{"formula": "Heusler MnCo₂Si", "case": "+1.6% (001) biaxial strain", "xc": "SCAN", "calculated band gap [eV]": 0.0, "lab value": "unstrained MnCo2Si (full-Heusler, Fm-3m): band gap = 0 eV (metallic, no gap)"}
{"formula": "Pd₈Ni₃Pt", "sg": "P1", "case": "under uniaxial strain of +1.6% in the [100] direction", "xc": "r2SCAN", "calculated band gap [eV]": 0.0}